{"compound": "H-passivated Si(110) (one H per top-layer Si) after substitution of F for H at 0.8 nm⁻²", "system": "recoil ejection of SiF from the surface, outward momentum normal to the surface imparted to the entire SiF moiety, attached via 3 Si–Si bonds with its Si lying 1.31 Å beneath the topmost atom, 1.25 nm² simulation cell, 0 K", "method": "r²SCAN molecular dynamics", "remark": "this method missed its lab check on differences between elements' cohesive energies; a weaker kick sends it skimming sideways, and might free it in the end; the threshold for a recoil of one of its atoms alone could be quite different", "energy threshold for recoil-induced ejection (E_thr) [eV]": 9.67, "ratio of the recoil energy threshold to the removal energy with atoms held fixed": 1.46}